HISS predicts that a (100) slab of orthorhombic HfSi$_{2}$C$_{3}$ (space group Imm2, orthorhombic) (4.8 Å film) has an ionisation energy of 4.83 eV.

PET-OMat-S (machine-learned potential) predicts that the (111) surface of MgPt3 (space group Pm-3m) (4.5 Å film) has a surface formation energy of 1.45 J m⁻².

PET-MAD-S 1.6 (machine-learned potential) predicts that Ba4Sr3CaTe8 (space group R-3m) has a bulk elastic modulus of 34 GPa.

MS-PBEl gives lead substituting for silver in tetragonal LaAu$_{4}$Ag$_{2}$ (space group I4/mmm, tetragonal) (12.5% Pb) a density of electronic states g(E) within roughly 0.4 eV on either side of the Fermi level of 0.424 states/eV per atom.

r2SCAN meta-GGA gives a (010) slab of orthorhombic Rb$_{2}$CuTaSe$_{4}$ (space group Fddd, orthorhombic) (10.4 Å film) a surface formation energy of 0.26 J m⁻².

LDA+U gives a sheet of PuOI (space group P4/nmm) (2 layers) a net magnetic moment μ of 1.67 Bohr magnetons per atom.

r2SCAN meta-GGA gives a (0001) slab of rhombohedral TaNb$_{2}$Co$_{9}$ (space group R-3m, rhombohedral) (18.5 Å film) a net magnetic moment μ of 0.50 Bohr magnetons per atom.

HSE06 hybrid DFT predicts that a (110) slab of orthorhombic Sc$_{2}$PdCuAl$_{4}$ (space group Amm2, orthorhombic) (8.8 Å film) has a density of electronic states g(E) within roughly 0.2 eV on either side of the Fermi level of 0.397 states/eV per atom.

HSE06 hybrid DFT gives trigonal Zr$_{2}$Ni$_{4}$InGa (space group P-3m1, trigonal) (remark: doubtful: it includes the strain energy of another functional's geometry) a formation energy from the elements of -0.51 eV per atom.

DFT-LDA predicts that a neutral vacancy on the fluorine sublattice (site 3 of 4) in tetragonal KSb$_{4}$F$_{13}$ (space group I-4, tetragonal) (36-atom cell, from the pure elements) (remark: doubtful: it includes the strain energy of another functional's geometry) has an E$_{form}$ of 4.66 eV.

AM05 gives KInF3 (space group R-3) a calculated band gap of 3.09 eV.

DD-RSH-CAM gives rhombohedral ZnGaAsS (space group R3m, rhombohedral) a calculated maximum bandgap in the neighbourhood of the Fermi energy of 2.202 eV and a calculated occupied-unoccupied gap of 2.202 eV.

PBEsol+DMFT predicts that ruthenium substituting for aluminum in 3R-AgAlO$_{2}$ (1 in 7) has a long-time d-shell moment in the paramagnet (maximum over sites) of 0.933 μB and a maximum equal-time d-shell moment of 1.364 μB.

SevenNet-l3i5 (machine-learned potential) predicts that a neutral rhodium-on-silver antisite defect in trigonal Mg$_{6}$RhAg$_{2}$ (space group P-3m1, trigonal) (36-atom cell, from the pure elements) has an E$_{form}$ of -0.86 eV.

r²SCAN+D3(BJ) predicts that thallium substituting for cadmium in tetragonal MgCdHg$_{2}$Se$_{4}$ (space group I-42m, tetragonal) (1 in 4) has a substitution energy of 1.33 eV.

r²SCAN+SOC gives tetragonal Ta$_{4}$AlGe (space group P4/mcc, tetragonal) a density of electronic states g(E) within roughly 0.4 eV on either side of the Fermi level of 0.537 states/eV per atom.